Computed values

* Hg₂ZnSeTe₂ in Cm, #8: HSEsol calculated smallest direct gap 0.327 eV
* ordered Mg₀.₄Cd₀.₆S₀.₈Se₀.₂ in Imm2, #44: DFT-PBEsol volume 24 Å³/atom